Computed values

| compound | theory | result |
|---|---|---|
| 10^18.83 cm⁻³ Na-doped SnSe from growth at 495 °C and anion share 1 | VASP (PBEsol with hybrid band edges) | log10 p (cm^-3) 19.13; log₁₀(compensating charge density/cm⁻³) 14.04; log₁₀(solubility/cm⁻³) 20.04; supersaturation of the dopant -0.346 eV |
| ZnTe, doped with 10^19.5 cm⁻³ Li, grown at 1000 °C with anion share 0.85 | HSE (33% exact exchange) defect energies in mass action | log10 p (cm^-3) 19.22 |
| ZnSe, doped with 10^15.87 cm⁻³ N, grown at 1000 °C with anion share 0.45 | VASP (PBEsol) | log10 p (cm^-3) 16.52; acceptor level measured from the valence-band edge 0.0820 eV; log₁₀(compensating charge density/cm⁻³) 13.05; supersaturation of the dopant -0.458 eV |
| 10^17.5 cm⁻³ Cd-doped GaSe from growth at 600 °C and anion share 0 | Our DFT code (r2SCAN) | log10 p (cm^-3) 17.10; acceptor level measured from the valence-band edge 0.124 eV; log₁₀(compensating charge density/cm⁻³) 15.64; supersaturation of the dopant 0.0703 eV |